When the (20-1) face of Bi2S3 (bismuth sulfide) in #12 (top layer S, then S and 2 Bi, from the bulk band edges) is calculated with r2SCAN+rVV10, the ionisation energy is 6.04 eV.

We ran HSE on the Ta_Ti defect in orthorhombic perovskite TiBaO3 (remark: further charges may be stable; By its imaginary polar vibration the perfect crystal would distort at 0 K, and these numbers are for the undistorted form) and found that its E_ZPL (hole capture, initial charge 0) is 3.45 eV, its reorganisation energy λ for hole capture by a centre of charge 0 is 0.84 eV, its average vibrational quantum for hole capture by a center of charge 0 is 81 meV, its S (Huang–Rhys, lower bound) for h⁺ capture at q = 0 is 10.5, its classical hole capture barrier from the configuration coordinate diagram (initial charge 0) is 2.01 eV and its luminescence peak if a centre of charge 0 captures a hole radiatively is 2.61 eV.